First-principles data

[scalar-relativistic r2SCAN] K–Ta pair (neutral atoms, isolated), lowest state found, a positive value means Ta is the positive end of the dipole: dipole moment (1.3 Å apart) = -0.17 D, dipole moment (1.4 Å apart) = -0.61 D, dipole moment (1.5 Å apart) = -1.14 D, dipole moment (1.6 Å apart) = -1.71 D, dipole moment (1.8 Å apart) = -3.06 D, dipole moment (2 Å apart) = -4.79 D
[DFT (r2SCAN)] amorphous InGaZnO4, O atom (bonded to 1 In, 1 Ga and 2 Zn; 2.58 Å from the defect) at an O vacancy holding one H (charge -1; as H on metal; the missing O was bonded to 1 In, 1 Ga and 2 Zn; nearest metals Ga at 2.0 Å, In at 2.1 Å, Zn at 2.3 Å, Zn at 2.4 Å and In at 3.6 Å) (remark: not checked against measurements; a learned potential made the glass; it may ionize in a larger cell; metals trap two of the electrons, and in HSE06 such forms are almost never as stable as charge +1; without the cell's charged background, about 0.2 eV higher per unit of positive charge; with the core hole its sign may differ): initial-state O 1s binding-energy shift (relative to its element's mean in the defect-free film) = 0.45 eV, initial-state O 1s binding-energy shift (relative to the same atom without the defect) = 0.10 eV
[harmonic transition-state theory on RPBE//rev-vdW-DF2] elementary step CH2C(C)CH2* + O* → CH2C(C)CH* + OH* on Ru(10-11): log10 of the forward rate constant in s⁻¹ (200 °C, per site at unit coverages) = -3.7, log10 of the forward rate constant in s⁻¹ (300 °C, per site at unit coverages) = -0.7, log10 of the forward rate constant in s⁻¹ (400 °C, per site at unit coverages) = 1.4, log10 of the backward rate constant in s⁻¹ (300 °C, per site at unit coverages) = 4.2
[LAK on r2SCAN+rVV10 geometries] 2H-stacked WS2 (P63/mmc) in which nitrogen substitutes for 1.56% of the sulfur atoms (impurity density 5.7×10²⁰ cm⁻³), layered bulk, neutral dopants in a periodic supercell, undoped r2SCAN+rVV10 lattice parameters, without SOC (remark: the same calculation in HSE06 missed its lab check): optical effective mass (undoped host with as many holes in rigid bands) = 0.744 m_e, unscreened plasma energy (undoped host with as many holes in rigid bands) = 1.03 eV
[r2SCAN on HSE06 geometries] 3C-SiC (F-43m), pair made of a nitrogen substitutional on carbon and a carbon vacancy, 3C polytype, charge 0, spin 1/2, about Cs symmetry, nucleus: Si with 4 C at 1.88 to 1.89 Å, 3.06 Å from the atom with the most spin, mean of 2 alike (remark: the isotropic part lacks core polarization): isotropic ²⁹Si hyperfine coupling a = -18.1 MHz, axial ²⁹Si hyperfine coupling b (A∥ = a + 2b) = -2.43 MHz
[PBEsol on r2SCAN+rVV10 geometries] slab model of the antipolar orthorhombic Pbca Hf0.5Zr0.5O2 (211) surface (free-standing, 4 cation layers), orientation given in the axes of a 10.0 × 5.2 × 5.1 Å cell, Hf planes alternating with Zr planes, both faces clean (remark: not checked against measurements): surface energy (mean of both faces) = 1.2 J/m2, energy relative to the bulk monoclinic (P21/c) phase = 478.6 meV per cation, energy of the crystal that it was cut from relative to the bulk monoclinic (P21/c) phase = 40.9 meV per cation, magnitude of the difference between its faces' vacuum levels = 0.02 eV
[HISS] cubic diamond (C), substitutional osmium atom, N↑ − N↓ equivalent to 0 μB at q = 0 and 1 μB at q = -1 (remark: such values missed their lab check): vertical emission energy if radiative (electron capture at charge 0) = 0.19 eV, vertical photoionization energy (electron release from charge -1) = 0.83 eV, vertical emission energy if radiative (hole capture at charge -1) = 5.19 eV, vertical photoionization energy (hole release from charge 0) = 5.83 eV
[HSE06-D3(BJ)//r2SCAN+rVV10 with a ωB97M-V cluster correction] Si0.5Ge0.5(100)(2×1) with two H per dimer (one on each atom), etch step (*GeH)(*Si)2SiH + HF(g) → (*GeH)(*Si)SiHF + *SiH (HF breaking the Si-Si back bond), reacting Si initially bonded to H (1.49 Å), Si (2.35 Å), Si (2.36 Å) and Ge (2.46 Å), breaking the 2.36 Å bond, cell area 1.22 nm² (remark: not checked against measurements; one random arrangement of the alloy): adsorption energy before reaction (negative if bound) = -0.20 eV, reaction energy (from the separated reactants to the product) = -0.65 eV
[optB88-vdW//r2SCAN+rVV10] Mo(110) (clean surface), reaction Mo(PhEt)2 → C16H19Mo* + H* (by C-H scission; Mo(PhEt)2 = bis(ethylbenzene)molybdenum) at a full inhibitor layer of aniline (bound by aniline → C6H6N* + ½ H2; 2.6 per nm²), less one molecule per cell,, 1.54 nm² supercell (remark: not checked against measurements; a spectator ligand has slipped on or left its metal; a structure isn't fully relaxed): transition-state energy (relative to the separated reactants) = -1.26 eV, shift of the transition-state energy by the inhibitor (inhibited less uninhibited surface, each at its best site) = 1.60 eV, reaction energy (from the separated reactants to the adsorbed products) = -2.36 eV
[optB88-vdW//rev-vdW-DF2] SiF(CH3)3* → Si(CH3)3* + F* on W(110) (remark: the same calculation in rev-vdW-DF2 missed its lab check): activation barrier from the adsorbed reactant = 0.79 eV, energy of the transition state relative to the gas-phase reactant = 0.15 eV
[transition-state theory on HSE06-D3(BJ)//r2SCAN+rVV10] amorphous HfO2 with 6.7 OH/nm², reaction [C2H2N3]* + Hf(NMe2)4 → NMe2* + [C2H2N3]Hf(NMe2)3* (Hf(NMe2)4 = tetrakis(dimethylamido)hafnium) at a full inhibitor layer of 1,2,4-triazole (bound by triazole + OH* → C2H2N3* + H2O; 4.2 per nm²), less one molecule per cell,, supercell area 1.19 nm², p_gas = 10 Pa (remark: not checked against measurements; from a constrained structure, not a true saddle; one patch of a glass that a learned potential made; the product can fall back, so it assumes a further step that takes 1 s; with estimated vibrations): log10 of the net rate per site in s⁻¹, ignoring competing reactions (150 °C) = -10.6, log10 of the net rate per site in s⁻¹, ignoring competing reactions (250 °C) = -12.5, log10 of the net rate per site in s⁻¹, ignoring competing reactions (350 °C) = -13.8
[DFT (r2SCAN)] B1 N1 (F-43m), (111)[11-2] shear loading, all other σij = 0: volume change (at 1.4% shear strain) = 0.0 %, volume change (at 3.5% shear strain) = 0.0 %, volume change (at 7% shear strain) = 0.1 %, volume change (at 10.5% shear strain) = 0.2 %, volume change (at 14% shear strain) = 0.3 %, volume change (at 17.5% shear strain) = 0.4 %